reaction IrF6* + H* → IrF5* + HF* on Si-terminated IrSi(011) (axes b < a < c) precovered with 10.2 H per nm², 1.57 nm² of surface per periodic cell by rev-vdW-DF2 (remark: the barrier may be too low, as DFT didn't follow the whole path; DFT didn't follow the whole path; further bonds break past the saddle) -> Ir-F bond length in the transition state (breaking bond) 2.82 Å, d(F–H) at the transition state for the incipient bond 0.96 Å, transition-state imaginary-mode wavenumber with immobile slab atoms, sign dropped 146 cm-1, q_Bader(ads) at the TS -1.73 e, ZPE difference between transition state and initial state 0.00 eV